First-principles data

r²SCAN+rVV10 gives the reaction O-Si(nPr)(OMe)2* + H2O → O-Si(nPr)(OH)(OMe)* + MeOH (co-reactant's ligand exchange; following O-H* + Si(nPr)(OMe)3 → O-Si(nPr)(OMe)2* + MeOH; the grafted Si is bonded to one O of the surface) on amorphous SiO$_{2}$ with a surface OH concentration of 4.1 per nm² (surface cell area 1.45 nm²) (remark: this method missed its lab check on barriers; one patch of a glass that a learned potential made) an activation energy with respect to the adsorbed reactant of 0.98 eV, a transition state energy with respect to the isolated reactants of 0.57 eV, a reverse activation energy from the adsorbed products of 0.78 eV and an overall energy barrier including desorption (largest rise from any state to a later one) of 0.98 eV.

rev-vdW-DF2//r²SCAN+rVV10 gives the reaction BH2* → BH* + H* (decomposition of an adsorbed fragment; the group's H moves to a surface Si atom that is three or more bonds from its site, and its B atom bonds to a surface Si atom that is two bonds from its site) at the two atoms of one dimer (Si-BH2 and Si-H) on otherwise clean Si(001)-2×1 under −1.5% in-plane strain (surface cell area 2.29 nm²) (remark: r2SCAN+rVV10 missed its lab check on barriers; a lower path may exist; a state with two lone dangling bonds may have a lower, spin-polarized form; the surface rearranged as it relaxed) an E$_{act}$, measured from the start of the reaction coordinate of 1.70 eV and a ΔE‡_rev of 1.90 eV.

r²SCAN+rVV10 predicts that the reaction Ru(PhEt)(Et-chd) → Ru(PhEt)* + Et-chd* (Ru(PhEt)(Et-chd) = (1-ethyl-1,4-cyclohexadiene)(ethylbenzene)ruthenium) at a full inhibitor layer of acetic acid (bound by AcOH → C2H3O2* + ½ H2; 5.6 per nm²) on bare TiN(100) slab (1.78 nm² surface unit cell) (remark: not checked against measurements; a structure isn't fully relaxed; from a constrained structure, not a true saddle; its electronic state is in doubt) has an energy barrier with respect to the adsorbed state of 4.94 eV.

r²SCAN+rVV10 gives the etch step *AlCl + HCl(g) → *AlCl-Cl + H (on 1 O) (HCl splitting its H-Cl bond; once the site has reacted with 1 HCl) on bare α-Al2O3(0001) (1.37 nm² cell) (remark: not checked against measurements; a barrierless path may exist) a reaction barrier with respect to the adsorbed reactant of 0.81 eV, a TS energy relative to separated reactants of -0.10 eV and an activation barrier in the reverse direction of 0.27 eV.